Computed values

| Compound | Method | Surface energy per unit area [J m⁻²] | Potential for clearing [eV] | Chemical-potential margin to the nearest phase boundary [eV] | Energy change upon segregation ΔE_seg [eV] |
|---|---|---|---|---|---|
| Sb impurity in strained Si(001) under Al (ε = −4%, Δμ_Al = −0.215 eV) | VASP (PBE) | 1.14 | -0.403 | 0.19 | -2.15 |